crystal & symmetry & case & functional & E_form [eV] \\
\hline
wolframite indium tantalate & #13 & neutral O vacancy, in the oxygen-rich limit & r²SCANh & 5.20 \\
monoclinic WNiPt & #11 & neutral Ni vacancy, in the nickel-rich limit & r2SCAN & 1.80 \\
rhombohedral ordered K1.75Li0.25Pb2O3 & #146 & neutral Pb vacancy, in the lead-rich limit & r2SCAN & 2.79 \\
tetragonal AlTcN2 & #115 & neutral Al vacancy, in the aluminum-rich limit & r2SCAN & 4.40 \\
Zn3ScN3 & P63/mmc & neutral N vacancy, N-rich & r2SCAN & 1.07 \\
orthorhombic BiSbS3 & #62 & neutral S vacancy, in the sulfur-rich limit & HSE06+D3 & 1.89 \\
monoclinic Mn8Sb15AsO33 & #6 & neutral O vacancy, in the oxygen-rich limit & r²SCAN+U & 0.41 \\
monoclinic BaCeTiN3 & #14 & neutral N vacancy, in the nitrogen-rich limit & r2SCAN & 4.12 \\
monoclinic AlTe (aluminum monotelluride) & #12 & neutral Al vacancy, in the aluminum-rich limit & r²SCAN+rVV10 & 0.82 \\
triclinic LiScHf4Zr15O39 & #1 & neutral Zr vacancy, in the zirconium-rich limit & r2SCAN & 1.53 \\
CdMn12Al7Si11O44(AsO4) & P1 & neutral O vacancy, O-rich & r²SCAN+U & 1.94 \\
SrCaSn6 & R-3m & neutral Ca vacancy, Ca-rich & r2SCAN & 2.20 \\
tetragonal Li2MgHfO4 & #115 & neutral O vacancy, in the oxygen-rich limit & r2SCAN & 7.26 \\
tetragonal Y2Ag2In & #127 & neutral In vacancy, in the indium-rich limit & r2SCAN & 2.44 \\
orthorhombic LiMoO2 & #36 & neutral Mo vacancy, in the molybdenum-rich limit & r²SCAN+U & 2.00 \\
Ca3AgAlAs2Se2 & P2/m & neutral Se vacancy, Se-rich & HSE06 & 4.84 \\
trigonal Y2Fe3Si6 & #164 & neutral Fe vacancy, in the iron-rich limit & r2SCAN & 1.14 \\
rhombohedral RbPb2BiSe4 & #160 & neutral Pb vacancy, in the lead-rich limit & r²SCAN+rVV10 & 2.63 \\
cubic MnCoNiSi & #216 & neutral Co vacancy, in the cobalt-rich limit & r2SCAN & 0.18 \\
Mg19Cd5Te23 & Amm2 & neutral Cd vacancy, Cd-rich & r²SCAN+rVV10 & 0.86 \\
monoclinic Li10Lu10O19 & #11 & neutral Lu vacancy, in the lutetium-rich limit & r2SCAN & 2.99 \\
cubic Ba2BiGaO6 & #225 & neutral Bi vacancy, in the bismuth-rich limit & r2SCAN & 7.97 \\
Cr2(TeO3)3 & P63/m & neutral Te vacancy, Te-rich & r2SCAN & 4.33 \\
monoclinic Li2Sr2Mg2SiTe3 & #6 & neutral Te vacancy, in the tellurium-rich limit & r2SCAN & 4.08 \\